With rVV10, we obtain for Sn₂S₃ in P3̄m1 a density ρ of 4.578 g cm⁻³, a nearest-neighbor distance averaged over all atoms of 2.704 Å, a unit-cell parameter a of 3.938 Å, a c-axis length of 9.008 Å and an average distance from the S site to its first coordination shell of 2.769 Å. In the lab, Sn2S3 (ottemannite, Pnma) shows a density of 4.87 g/cm³ (synthetic).

Calculations on half-Heusler HfPtGe (uniaxial strain ε = +2.4% along [001]) with DFT-LDA (remark: without LO-TO splitting) yield an ω_max(Γ) of 187 cm-1.

With r2SCAN meta-GGA, we obtain for SrNi2Si2 in I4/mmm (-1.2% biaxial strain in the (001) plane) a density of states within about 0.2 eV of the Fermi energy of 0.555 states/eV per atom, an E_strained − E_unstrained of 2.410 meV per atom and an average in-plane normal stress (+ tensile, − compressive) of -2.171 GPa.

Calculations on LaYGa₂Ge₂ in P3̄m1 with GGA-PBEsol (remark: doubtful: the cell's symmetry or starting geometry may have kept it from a lower structure) yield a density ρ of 6.688 g cm⁻³, a nearest-neighbor distance averaged over all atoms of 2.685 Å, a unit-cell parameter a of 4.221 Å, a c-axis length of 8.245 Å and a Ge-site bond length averaged over the 3 nearest neighbours of 2.438 Å.

Calculations on Cd4HgS4Te in I-4m2 with HISS yield a computed direct band gap of 1.471 eV.

Calculations on Mg₃Sc₄Ti in P4/mmm with r2SCAN meta-GGA yield a formation enthalpy of -0.01 eV per atom.

Calculations on MgCu₂Zn₄ in I4/mmm with PET-OMAD-S (machine-learned potential) yield a minimum optical phonon frequency ω_min at the Γ point (imaginary modes negative) of 78.80 cm-1.

Calculations on HfVW in P3m1 (in the unit cell of TiVW) with DFT-LDA yield a density of states within about 0.2 eV of the Fermi energy of 1.124 states/eV per atom and a Fermi-surface average of v_F of 3.337 10⁵ m/s.

Calculations on CuAuCdGeS₃Te in P1 with HSE06 hybrid DFT (remark: without LO-TO splitting) yield an ω_max(Γ) of 366 cm-1.

Calculations on Cs₂SrPb₂Se₄ in C2/m with r2SCAN meta-GGA yield a hole eff. mass (directional harmonic avg.) of 1.058 m_e.

With DFT-LDA, we obtain for Ba4Te3O in Pm-3m a computed band gap of 0.97 eV.

Calculations on MoFeIr₂ in I4̄m2 with GGA-PBEsol yield a cell volume per atom of 13.3 Å³ per atom.